Computed values

crystal; space group; measured; functional; heat of formation [eV atom⁻¹]
anti-CdI2-type ditungsten carbide; -; formation enthalpy = -26.4 kJ/mol (298 K); r2SCAN; 0.07
Zn2(NH2)F3; Pnma; -; r²SCAN+rVV10; -1.62
NaAg2HS2; P3m1; -; r2SCAN; -0.42
BeCr2O4; Pnma; -; r²SCAN+U; -2.58
MnIrAl2; I4/mmm; -; r2SCAN; -0.71
La2AlSi3; Imm2; -; r²SCAN+rVV10; -0.74
CsAg4Sb2; Cmmm; -; r2SCAN; -0.14
Ba3SbN; R3m; -; r²SCAN+rVV10; -1.08
LaPrCl6; P-6; -; r²SCAN+rVV10; -2.82
Cs2GeCl4; Pnma; -; r²SCAN+rVV10; -1.79
WB2Se3S; Cm; -; rev-vdW-DF2; -0.39
Si2H2S; Cmcm; -; r²SCAN+rVV10; -0.15